formula	case	method	remark	transition level above valence band of amorphous La2O3 (0/-2) [eV]
O_i point defect near the interface of a-La2O3 on a-SiO2	5.3 Å into the amorphous La2O3 from interface 1, bonded to 3 La + 1 O at charge +2, bonded to 4 La at charge -2	r2SCAN	one site in one model; includes a wider rearrangement of the stack; the defect moves or rebonds away from this site; the same calculation in HSE06 missed its lab check	0.81